First-principles data

A P interstitial in monoclinic O2Zr (space group #14) (with the pure elements as reservoirs) was studied in r2SCAN with HSE06 band edges (remark: a lower state may be missing; not checked against measurements), where its defect formation energy at mid-gap equals 2.44 eV and its equilibrium charge state for a mid-gap Fermi level equals 3 e.

A H interstitial in 2H-MoSe2 (with the pure elements as reservoirs) was studied in r2SCAN+rVV10 with HSE06 band edges (remark: not checked against measurements), where its defect formation energy at mid-gap equals 0.88 eV and its equilibrium charge state for a mid-gap Fermi level equals 1 e.

Within HSE06, a Zr-for-Ti substitution in tetragonal BaO3Ti (with the pure elements as reservoirs) (remark: the perfect host is probably unstable at 0 K; a hybrid suits this metal reservoir poorly; not checked against measurements) is found to have a defect formation energy at mid-gap of -0.85 eV, an equilibrium charge state for a mid-gap Fermi level of 0.00 e and a ΔE_f(q = 0) with the Fermi energy at the VBM of -0.85 eV.

Within r2SCAN with HSE06 band edges, interstitial Ta in monoclinic HfO2 (space group P21/c) (with the pure elements as reservoirs) (remark: a lower state may be missing; an unsure finite-size correction; not checked against measurements) is found to have a defect formation energy at mid-gap of 3.09 eV and an equilibrium charge state for a mid-gap Fermi level of 4 e.

Within r2SCAN with HSE06 band edges, Y on Ta's site in B-Ta2O5 (space group C2/c) (with the pure elements as reservoirs) (remark: not checked against measurements) is found to have a defect formation energy at mid-gap of 1.15 eV and an equilibrium charge state for a mid-gap Fermi level of -2 e.

An As interstitial in Dy2O3 (space group #206) (with the pure elements as reservoirs) was studied in rev-vdW-DF2 with HSE06 band edges (remark: a lower state may be missing; the guest's 4f shell is frozen; not checked against measurements), where its defect formation energy at mid-gap equals 3.87 eV and its equilibrium charge state for a mid-gap Fermi level equals 1 e.

A Cr-for-Hf substitution in HfO4Zr (space group #2) (an ordered alloy, with the pure elements as reservoirs) was studied in r2SCAN with HSE06 band edges (remark: not checked against measurements), where its defect formation energy at mid-gap equals 5.39 eV and its equilibrium charge state for a mid-gap Fermi level equals -1 e.

Within r2SCAN+rVV10 with HSE06 band edges, Ga on Ge's site in α-GeTe (space group R3m) (with the pure elements as reservoirs) (remark: not checked against measurements) is found to have a defect formation energy at mid-gap of -0.41 eV and an equilibrium charge state for a mid-gap Fermi level of -1 e.

Within rev-vdW-DF2 with HSE06 band edges, a La-for-Si substitution in zincblende GeSi (with the pure elements as reservoirs) (remark: not converged with the cell's size; not checked against measurements) is found to have a defect formation energy at mid-gap of 1.67 eV and an equilibrium charge state for a mid-gap Fermi level of -1 e.

Within HSE06, a Zr-for-Al substitution in AlAs (with the pure elements as reservoirs) (remark: a hybrid suits this metal reservoir poorly; not checked against measurements) is found to have a defect formation energy at mid-gap of 0.80 eV, an equilibrium charge state for a mid-gap Fermi level of 1 e, a ΔE_f(q = +1) with the Fermi energy at the VBM of -0.24 eV and a ΔE_f(q = 0) with the Fermi energy at the VBM of 1.28 eV.

Within r2SCAN+rVV10 with HSE06 band edges, H on As's site in zinc-blende InAs (space group F-43m) (with the pure elements as reservoirs) (remark: a lower state may be missing; not checked against measurements) is found to have a defect formation energy at mid-gap of 2.45 eV and an equilibrium charge state for a mid-gap Fermi level of 2 e.

A P-for-N substitution in InN (with the pure elements as reservoirs) was studied in HSE06 (remark: an unsure finite-size correction; not checked against measurements), where its defect formation energy at mid-gap equals 0.30 eV, its equilibrium charge state for a mid-gap Fermi level equals 0.00 e and its ΔE_f(q = 0) with the Fermi energy at the VBM equals 0.30 eV.